At the r2SCAN meta-GGA level, Mo at the Ta position in Ti$_{2}$TaRuAl$_{4}$ in Pmm2, no. 25 (1 out of 4) shows a density of states within about 0.4 eV of the Fermi energy of 0.624 states/eV per atom.
According to r2SCAN+rVV10, Zr at the Ta position in TaWCo$_{9}$Cu in R3m, no. 160 (1 out of 4) has a density of states within about 0.4 eV of the Fermi energy of 0.758 states/eV per atom, a degree of spin polarisation around E$_{F}$ of -61.75 %, a total spin moment per cell of 39.76 μ_B and a maximum local spin moment of 1.649 μ_B.